When Y on C's site in Si2CN4 [Aea2] is calculated with r²SCAN, the Y site-projected magnetic moment inside the PAW augmentation sphere, defect charge 0 is -0.07 Bohr magnetons.